DFT results

formula & space group & case & theory & remark & result \\
\hline
KNO2 & No. 14 & (010) surface, 9.5 Å slab & HSEsol & - & calculated direct gap Eg,dir 4.296 eV \\
Ti5Cr3N8 & No. 99 & - & PBEsol & - & a-axis lattice constant 2.947 Å; c-axis lattice parameter 16.58 Å \\
Ca2Pt3CuAl4 & P-4m2 & neutral Ca-on-Pt antisite (5-fold site), 30-atom cell, from the pure elements & r²SCAN & - & E_f 4.4 eV \\
Sc2ZrN2 & No. 166 & (11-20) surface, 9.6 Å slab & PBEsol & - & work function φ 3.0 eV \\
MgBe3Po4 & No. 215 & - & PBEsol & - & calculated energy gap 1.3 eV \\
BaLaNiRuO6 & No. 82 & (100) surface, 8.3 Å slab & PBEsol & - & work function φ 4.7 eV \\
Ta4NbW11 & No. 115 & - & PBEsol & - & second-order elastic constant C33 466.0 GPa; second-order elastic constant C44 104.4 GPa; Poisson's ratio (Voigt–Reuss–Hill average) 0.319 \\
Cs2Cd2SPo2 & No. 12 & neutral missing cadmium atom, 28-atom host supercell & DD-RSH-CAM & doubtful & calculated widest DOS gap near the Fermi level EF 1.300 eV; net μ_spin per cell 0.000 μ_B; maximum atom-resolved spin moment 0.088 μ_B \\
SrAuF4 & No. 140 & fluorine-site oxygen, site fraction 1/16 & HSE06 & doubtful: this method may have relaxed the cell to another structure than the given one & density of electronic states g(E) within roughly 0.4 eV on either side of the Fermi level 0.121 states/eV per atom \\
Al2B5N7 & No. 5 & - & PET-OMat-S (machine-learned potential) & - & ΔHf -1.1 eV/atom \\
Cs3Y3Zn3BiSe8 & No. 8 & middle impurity pair & PBEsol & doubtful & defect pairing energy (negative when pairing is favourable) -0.197 eV \\
LaPd2SbP & Cmme & - & PBEsol & - & density of electronic states g(E) within roughly 0.4 eV on either side of the Fermi level 0.370 states/eV per atom \\
Au5In & No. 10 & - & r2SCAN+D3(BJ)+SOC & - & density of electronic states g(E) within roughly 0.2 eV on either side of the Fermi level 0.299 states/eV per atom \\
Sc4Ru3Si & P4/mmm & (110) surface, 4.6 Å film & SevenNet-l3i5 (machine-learned potential) & - & surface energy 1.3 J m-2 \\
Sc4Ru2PdGa & No. 166 & (11-20) surface, 11.4 Å slab & HSEsol & - & density of electronic states g(E) within roughly 0.2 eV on either side of the Fermi level 0.484 states/eV per atom \\
ordered BaIn2.5Ga1.5 & No. 21 & indium-site aluminum (site 2 of 4), site fraction 1/15 & PBEsol & - & substitutional energy 0.3 eV \\